| Compound | System | Method | Remark | Free-surface segregation energy from an interstitial site in bulk Ru (negative if bound) (solute left where the cleavage finds it) [eV] |
|---|---|---|---|---|
| O at the (11-23)[1-100] symmetric tilt grain boundary in hcp Ru | one solute atom per 0.83 nm² | r2SCAN meta-GGA | not checked against measurements; the host has moments that may be an artifact | -4.27 |